formula & space group & theory & formation energy [eV per atom] \\
\hline
BaO$_3$Sn$_2$ & C2/c, no. 15 & vdW-DF2 & -2.08 \\